| formula | symmetry | system | method | remark | energy to raise an electron from the highest filled state to the vacuum level [eV] |
|---|---|---|---|---|---|
| orthorhombic P | Cmce | (0 0 1)-oriented surface, black-phosphorus-type structure, axes a < c < b, 17.9 Å slab, with a stepped cut in a cell of 3.30 × 10.68 Å | r2SCAN+rVV10 | may be a surface state | 4.95 |
| PbSe | Fm-3m | (100) surface, 15.4 Å slab, relaxed in the 1×1 cell, cut between atomic planes 3.09 Å apart, with Pb and Se outermost on both sides | r2SCAN | may be a surface state | 4.66 |